Simulation summary

HSE06 gives the complex formed by In incorporated on the Hf sublattice and Nb incorporated on the Hf sublattice in m-hafnia (charge +1, spin 1/2, about C1 symmetry, nucleus: Nb with 7 O at 1.88 to 2.26 Å, part of the defect, 3.75 Å from the atom with the most spin) an integrated spin magnetization in the atom's Voronoi volume of -0.001 electrons and a N$_d$↑ − N$_d$↓ in the atom's PAW sphere of -0.001 electrons.